Computed values

Within r2SCAN, ordered Cd$_{0.4}$Zn$_{0.6}$In$_{0.2}$Ga$_{0.8}$AsS [Pm] is found to have a ΔE$_{f}$ of -0.65 eV per atom. Within r2SCAN+rVV10, K$_{2}$Mg$_{3}$Te$_{4}$ [Cm] is found to have a ΔE$_{f}$ of -1.13 eV per atom. Within r2SCAN+rVV10, Pt3Te4 [P-3m1] is found to have a ΔE$_{f}$ of -0.38 eV per atom. SrSnV2WO11 [Cc] was studied in r2SCAN, where its ΔE$_{f}$ equals -2.51 eV per atom. LaSnTe$_{7}$Y [Amm2] was studied in optB86b-vdW, where its ΔE$_{f}$ equals -0.85 eV per atom. rock-salt CaTe [Fm-3m] was studied in HSE06, where its ΔE$_{f}$ equals -1.85 eV per atom. Measurements on it find a formation enthalpy of -65 kcal/mol (NaCl type, 298 K). Within HSE06, K2AgAlAs2 [Ibam] is found to have a ΔE$_{f}$ of -0.54 eV per atom. Within r2SCAN, SrMgSnO4 [Pmc21] is found to have a ΔE$_{f}$ of -2.56 eV per atom. Within r2SCAN+D4, Br$_{2}$Cl$_{2}$Ge [F$\bar{4}$3m] is found to have a ΔE$_{f}$ of -0.89 eV per atom. Li2Pt3Ge [P-3m1] was studied in r2SCAN, where its ΔE$_{f}$ equals -0.62 eV per atom. AlAs$_{3}$CdSi [P2$_{1}$] was studied in HSEsol, where its ΔE$_{f}$ equals -0.32 eV per atom. Within r2SCAN+U, W2O5 [Pba2] is found to have a ΔE$_{f}$ of -2.08 eV per atom. In experiments on W2O5 (phase not stated), the formation enthalpy is -337.9 kcal/mol, or -2.093 eV/atom (298 K). Within r2SCANh, AgLaO$_{6}$Ti$_{2}$ [P2/c] is found to have a ΔE$_{f}$ of -3.04 eV per atom. Within r2SCAN+U, Cu$_{3}$Li$_{2}$Na$_{3}$O$_{12}$Ti$_{4}$ [C2/m] is found to have a ΔE$_{f}$ of -2.46 eV per atom. Within r2SCAN, Cs$_{3}$Se$_{4}$V [Pnma] is found to have a ΔE$_{f}$ of -1.33 eV per atom. AgP$_{3}$Si$_{2}$ [Cmc2$_{1}$] was studied in HSE06+D3, where its ΔE$_{f}$ equals -0.15 eV per atom. ReB [P63/mmc] was studied in r2SCAN, where its ΔE$_{f}$ equals 0.06 eV per atom. Within r2SCAN, Tm10AsS11 [C2/m] is found to have a ΔE$_{f}$ of -2.27 eV per atom. Within r2SCAN+rVV10, In2Ga2SiTe4 [P-4] is found to have a ΔE$_{f}$ of -0.33 eV per atom. AgNbN2 [R-3m] was studied in r2SCAN+rVV10, where its ΔE$_{f}$ equals -0.53 eV per atom. Within r2SCAN, Mg$_{2}$NaS$_{4}$Y [P$\bar{3}$m1] is found to have a ΔE$_{f}$ of -1.87 eV per atom. Na3LiCd2Ge2Se8 [P-4] was studied in r2SCAN+rVV10, where its ΔE$_{f}$ equals -0.84 eV per atom. Within r2SCAN, Tl2SnBr6 [Fm-3m] is found to have a ΔE$_{f}$ of -0.90 eV per atom. MgPd$_{2}$Sn [Fm$\bar{3}$m] was studied in r2SCAN, where its ΔE$_{f}$ equals -0.67 eV per atom.